Simulation summary

Within DFT-HSE06, ZnCaOS in P63mc is found to have a net magnetic moment μ of 0.00 μ_B/atom. Within r²SCAN+rVV10, ordered CdTe0.25Se0.75 in R3m is found to have a density ρ of 5.66 g/cc, a decomposition energy (negative if stable) of 14 meV per atom and a cohesive energy of 2.65 eV atom⁻¹. Within Boltzmann equation in the hybrid HSE06, delafossite CuGaO2 in R-3m is found to have a HSE06 Boltzmann-transport lattice thermal conductivity anisotropy (highest/lowest direction) at 300 K of 1.85, a smallest principal value of the HSE06 BTE lattice thermal conductivity tensor at 300 K of 24.24 W/(m·K), an average frequency-normalised phonon broadening at 300 K at the HSE06 level of 1.5 % and a HSE06-BTE ⟨κ_l⟩ at 300 K of 31.07 W/(m·K). Within DFT-r2SCAN, Nb4Ca3O12F2 in R-3m is found to have an electron band mass of 0.83 m_e. Within r²SCAN+U, CrScO4 in Cmm2 is found to have a largest site-resolved magnetic moment of 0.91 Bohr magnetons, a magnetic polarization J of 0.18 T and a min(E_non-FM) − E_FM of 3 meV per magnetic atom. LiPdSn in P4/nmm was studied in r²SCAN+rVV10, where its V/N equals 19.1 Å^3/atom. Within DFT-r2SCAN, Ti2HfN in Cmmm is found to have a formation energy per atom of -1.12 eV atom⁻¹. Within r²SCAN+rVV10, SnRb2Te5 in I4/mcm is found to have a K_0 of 20 GPa.